Calculated properties

r2SCAN, from the optical spectrum gives Y3Ge4 (Cmcm) an intraband plasma energy ħω_p of 3.05 eV.
r2SCAN, from the optical spectrum predicts that tetragonal Nb4N3 has an intraband plasma energy ħω_p of 5.50 eV.
r2SCAN, from the optical spectrum gives DyFe4Si2 (Pnnm) an intraband plasma energy ħω_p of 3.13 eV.
r2SCAN, from the optical spectrum gives PdMgCa (Pnma) an intraband plasma energy ħω_p of 4.57 eV.